We ran r2SCAN, with HSE06's ε∞ on Na2MnSn3O8 (R3m, #160) and found that its maximum longitudinal piezoelectric voltage coefficient is 136.4 mV m/N, its largest squared coupling factor of the longitudinal thickness mode is 5.5 %, its maximum thickness-shear electromechanical coupling coefficient k² is 5.5 % and its maximum piezoelectric energy-harvesting FOM (e31,f)²/(ε_0ε_r) is 5.8 GPa.